{"formula": "ordered Cd0.5Hg0.5S", "sg": "#166", "xc": "DFT (LDA)", "DOS near E_F (about ±0.4 eV) [states/eV per atom]": 0.372}